Simulation summary

CHCHCHCHC on the (111) surface of rhodium by rev-vdW-DF2 -> minimum adsorbate–surface C–Rh distance 1.97 Å, longest C-C bond length in the adsorbate 1.46 Å, maximum C-H bond length within the adsorbate 1.10 Å